DFT results

rhombohedral TlVF2 (11-20) surface (space group No. 166), thickness t = 4.9 Å by r2SCAN+D3(BJ)-ATM -> vacuum work function 3.2 eV